DFT results

| compound | symmetry | system | method | computed VBM–CBM gap [eV] | observed |
|---|---|---|---|---|---|
| La4Pt4Bi3Sb | Imm2 | - | HSEsol+SOC | 0.0 | - |
| Ga2O3 | Ia-3 | at 4.5 GPa | DFT (PBEsol) | 2.7 | Ga2O3 (β, monoclinic) at ambient pressure: band gap = 4.8 eV (approximate) |